compound & system & method & total hafnium spin population [electrons] & total oxygen spin population [electrons] \\
\hline
m-HfO₂ & oxygen monovacancy (V(O)), q = +1, S = 1/2, 3-fold coordinated O site with a mean Hf–O distance of 2.08 Å, approximate C1 symmetry & DD-PBE0 on HSE06 geometries & 0.65 & 0.35 \\